Simulation summary

LAK on r2SCAN geometries gives an O atom (bonded to 2 In and 2 Zn; 3.92 Å from the defect) at interstitial H (charge -1; as H on metal; nearest metals Ga at 1.7 Å, Ga at 1.8 Å, Ga at 2.5 Å, In at 2.8 Å and Ga at 3.2 Å) in amorphous InGaZnO4 (cooled at 270 K/ps) (remark: such values missed their lab check; a learned potential made the glass; usually not the lowest form at this charge; includes a lasting rearrangement of the glass; the sign means little, as η is near 1) a ¹⁷O quadrupolar coupling constant C_Q of -2.07 MHz.